Calculated properties

crystal & space group & system & functional & defect formation energy [eV] \\
\hline
tetragonal PtAu & P4/mmm & neutral vacancy on the Au sublattice (VAu), 32-atom cell, Pt-rich growth conditions & r²SCAN & 1.14 \\